AuCu₃ in R3̄m, (112̄0) facet, t_film = 6.7 Å by GGA-PBEsol → surface energy 1.4 J/m²
Al₃NPAs in P3m1, (112̄0) facet, t_film = 5.5 Å by PET-OMat-S (machine-learned potential) → surface energy 0.5 J/m²